First-principles data

Compound  Space group  Method  Result
SrBi$_{2}$Te$_{4}$  R$\bar{3}$m  r²SCAN+rVV10 shifted to the HSE06 gap  refractive index at 589 nm (across c) 5.21; refractive index at 589 nm (along c) 4.54
Rb$_{4}$AuCl$_{3}$  Cmmm  r²SCAN+rVV10 shifted to the HSE06 gap  refractive index at 589 nm (along a) 1.76; refractive index at 589 nm (along b) 1.76; refractive index at 589 nm (along c) 1.78
Rb$_{2}$TiBr$_{5}$Cl  I4mm  r²SCAN+rVV10 shifted to the HSE06 gap  refractive index at 589 nm (across c) 2.20; refractive index at 589 nm (along c) 2.15
C$_{6}$H$_{14}$ClNO$_{6}$  P2$_{1}$  r²SCAN+rVV10 shifted to the HSE06 gap  refractive index at 589 nm (at 35° from c) 1.54; refractive index at 589 nm (along b) 1.58; refractive index at 589 nm (at 36° from a) 1.60